Simulation summary

RbIrTe2 (R-3m)
functional: WC
directional harmonic mean hole mass ⟨1/mh*⟩⁻¹: 1.040 mₑ

monoclinic Zn7S3TeSe3 (Cm, monoclinic)
functional: r2SCAN
directional harmonic mean hole mass ⟨1/mh*⟩⁻¹: 0.353 mₑ
ΔE_mix vs. Imm2 Zn7S3Te4 and Imm2 Zn7S3Se4: 5.894 meV atom⁻¹

monoclinic CdMg2Zn2O5 (C2, monoclinic)
functional: r2SCAN
directional harmonic mean hole mass ⟨1/mh*⟩⁻¹: 0.952 mₑ
median optical excitation energy: 8.377 eV
ΔE_mix vs. I-4 CdZn4O5 and I-4 CdMg4O5: -4.715 meV atom⁻¹

Janus SnSSe, freestanding sheet, 3 layers
functional: GLLB-SC
directional harmonic mean hole mass ⟨1/mh*⟩⁻¹: 0.440 mₑ

orthorhombic Li2LaSbO4 (Imma, orthorhombic)
functional: PBEsol
directional harmonic mean hole mass ⟨1/mh*⟩⁻¹: 0.189 mₑ

trigonal AsSeCl (P3m1, trigonal), freestanding sheet, 1 layer
functional: mTASK
directional harmonic mean hole mass ⟨1/mh*⟩⁻¹: 0.825 mₑ

Cs2CaH4 (I4/mmm)
functional: PBEsol
directional harmonic mean hole mass ⟨1/mh*⟩⁻¹: 0.954 mₑ

monoclinic TaOI2 (C2/m, monoclinic), freestanding sheet, 1 layer
functional: rVV10
remark: doubtful
directional harmonic mean hole mass ⟨1/mh*⟩⁻¹: 1.468 mₑ